We ran LAK on r²SCAN+rVV10 geometries on 2H-stacked WSe<sub>2</sub> (P63/mmc) in which iron substitutes for 4.17% of the tungsten atoms (impurity density 6.7×10²⁰ cm⁻³) (bulk layered crystal, periodic array of neutral dopants, at the undoped r2SCAN+rVV10 lattice, site symmetry -6m2, no spin-orbit coupling) (remark: not checked against measurements; another form is close in energy, and other methods may prefer it) and found that its shift of the conduction band edge on doping (aligned at the host's cores) is 0.038 eV, its spectral weight kept by the conduction band edge is 84 %, its share of the conduction band edge on Fe is 4.1 % and its spin splitting of the conduction band edge (minority minus majority) is -0.150 eV. We ran TASK on r²SCAN geometries on c-Ge (Fd-3m) at a substitutional O doping level of 6.8×10²⁰ cm⁻³ (atomic fraction 1.56%) (periodic array of neutral dopants, at the undoped r2SCAN lattice, site symmetry mm2, no spin-orbit coupling, conduction band edge taken at L) (remark: not checked against measurements; another form is close in energy, and other methods may prefer it; its carriers are neither clearly free nor bound) and found that its shift of the conduction band edge on doping (aligned at the host's cores) is 0.059 eV, its spectral weight kept by the conduction band edge is 85 % and its share of the conduction band edge on O is 0.4 %.